Calculated properties

We ran r2SCAN meta-GGA on Fe4PdTa (#216) and found that its saturation magnetization is 1.35 T and its spin polarization at the Fermi level is 20 %.
When Ca2RhIrN2 (Pmmm) is calculated with r2SCAN meta-GGA, the reflectance at 450 nm is 47 %, the reflectance at 550 nm is 44 %, the reflectance at 633 nm is 50 % and the reflectance at 650 nm is 53 %.
We ran r2SCAN+rVV10 on BiCaSr (#129) and found that its plasma frequency ωp is 1.35 eV, its root mean square (RMS) electron velocity on the Fermi surface is 4.44 ×10⁵ m/s, its figure of merit ρ0λ is 127 ×10⁻¹⁶ Ω m², its ωp,min is 1.14 eV, its largest principal plasma frequency is 1.69 eV and its resistivity × MFP along the best axis is 93.4 ×10⁻¹⁶ Ω m².
We ran r2SCAN+rVV10 on Ag3CsGd2Se5 (#63) and found that its abs(CQ) for Gd is 144 MHz and its maximum gadolinium nuclear quadrupole resonance (NQR) frequency is 81.9 MHz.
When Br6CdMgTl2 (#148) is calculated with r2SCAN+rVV10, the electron DOS effective mass is 0.52 m_e, the conduction-band effective DOS at 300 K is 9.3e+18 per cm³, the ΔE to next CB is 2.75 eV, the mh is 1.7 m_e, the mdh* is 5.4 m_e and the effective density of states at the valence band edge at 300 K is 3.2e+20 per cm³.
When MgMn6Nb4O18 (P3) is calculated with r2SCAN+U, the conduction-band effective mass is 8.20 m_e.
We ran r2SCAN+rVV10 on Rb2OsO2Cl4 (I4/mmm) and found that its abs(CQ) for O is 5.64 MHz, its maximum oxygen nuclear quadrupole resonance (NQR) frequency is 1.69 MHz, its chlorine electric field gradient (Vzz) is 20.4 ×10²¹ V/m², its Cl-site field-gradient asymmetry parameter is 0.07, its abs(CQ) for Cl is 40.3 MHz and its maximum chlorine nuclear quadrupole resonance (NQR) frequency is 20.2 MHz.
When O8Rb8Ru3 (#12) is calculated with r2SCAN+rVV10, the average Bader volume per Rb atom is 27.3 Å³, the average Bader volume per Ru atom is 28.4 Å³ and the average Bader volume per O atom is 17.8 Å³.
We ran r2SCAN+rVV10 on C22H32F12N8P2Pd (#2) and found that its N 2p orbital occupancy per atom is 3.2, its occupied N 2p band centre relative to the VBM is -5.99 eV, its H 1s orbital occupancy per atom is 0.7, its occupied H 1s band centre relative to the VBM is -5.66 eV, its Pd 4d orbital occupancy per atom is 8.9 and its occupied Pd 4d band centre relative to the VBM is -1.91 eV.
We ran r2SCAN meta-GGA on Co2CrNi (#166) and found that its abs(CQ) for Ni is 11.2 MHz and its maximum nickel nuclear quadrupole resonance (NQR) frequency is 5.60 MHz.
When LiTl2PaTe4 (P2/m) is calculated with r2SCAN+rVV10, the Te 5s orbital occupancy per atom is 1.7, the occupied Te 5s band centre relative to the VBM is -10.55 eV, the Te 5p orbital occupancy per atom is 4.3 and the occupied Te 5p band centre relative to the VBM is -2.05 eV.
We ran r2SCAN meta-GGA on Cu5S2Te2 (#12) and found that its nearest-neighbour bond length d(Cu–S) is 2.13 angstrom and its nearest-neighbour bond length d(Cu–Te) is 2.54 angstrom.
We ran r2SCAN meta-GGA on Ca3P2Rh2 (#57) and found that its rhodium electric field gradient (Vzz) is 14.7 ×10²¹ V/m² and its Rh-site field-gradient asymmetry parameter is 0.33.
We ran r2SCAN meta-GGA on Au2Bi2Pd3 (#12) and found that its volume is 19 A^3/atom.
When F5NaORb2V (#107) is calculated with r2SCAN+U, the average net Bader charge per Rb atom is 0.90 e, the average net Bader charge per Na atom is 0.90 e, the average net Bader charge per V atom is 2.27 e, the average net Bader charge per O atom is -0.99 e and the average net Bader charge per F atom is -0.80 e.
We ran r2SCAN meta-GGA on Ca3Ni2Cu2P4 (P-3m1) and found that its abs(CQ) for Cu is 54.2 MHz and its maximum copper nuclear quadrupole resonance (NQR) frequency is 27.1 MHz.
We ran r2SCAN meta-GGA on Mn4PdTa5 (#123) and found that its magnetization M is 0.0 μ_B/atom.
We ran r2SCAN shifted to the HSE06 gap on Rb3Tl2PuO6 (C2/m) and found that its direct absorption edge (α = 1 μm⁻¹) is 3.05 eV, its calculated absorption onset relative to the band gap is 0.24 eV, its direct absorption edge (α = 10 μm⁻¹) is 3.33 eV, its direct absorption coefficient at 589 nm is 0.00 per μm and its theoretical maximum power conversion efficiency of a 0.5 μm thick solar cell from direct absorption is 3.9 %.
When ErS2Tl (#166) is calculated with HSE06 hybrid DFT (remark: 4f levels left out), the calculated direct gap Eg^dir is 3.25 eV, the calculated band gap including spin-orbit coupling is 1.80 eV and the calculated smallest direct gap including spin–orbit coupling (SOC) is 3.13 eV.
We ran r2SCAN meta-GGA on Mn6N (#12) and found that its elastic stiffness C11 is 171 GPa, its elastic stiffness C12 is 50.0 GPa, its elastic stiffness C13 is 29.9 GPa, its elastic stiffness C22 is 184 GPa, its elastic stiffness C23 is 35.3 GPa and its elastic stiffness C33 is 188 GPa.
When AcLaN4Np (#107) is calculated with r2SCAN meta-GGA, the electron mass m* in the basal (ab) plane is 0.80 m_e and the electron effective mass along [001] is 0.89 m_e.
When Cu5GeP (#123) is calculated with r2SCAN meta-GGA, the interband imaginary permittivity ε″ at 3 eV is 15 and the interband imaginary permittivity ε″ at 5 eV is 7.7.
When Mo2Si4O7(PO4)4 (P-1) is calculated with r2SCAN+U, the elastic stiffness C24 is 11.3 GPa, the elastic stiffness C25 is -1.9 GPa, the elastic stiffness C26 is -0.1 GPa, the elastic stiffness C34 is 11.7 GPa, the elastic stiffness C35 is -6.4 GPa and the elastic stiffness C36 is -7.1 GPa.
When Mg5Ga4Al (P4/mmm) is calculated with r2SCAN meta-GGA, the nearest-neighbour bond length d(Mg–Ga) is 2.94 angstrom and the Al–Al nearest-neighbor distance is 2.99 angstrom.